1. Ca4Pd3Zn (space group Pmm2, orthorhombic): r²SCAN cell volume per atom 24.1 Å^3/atom